Formula & Space group & Theory & Magnetic moment [μB per atom] \\
\hline
Sr2MnIF5 & Immm & HSE & 0.0 \\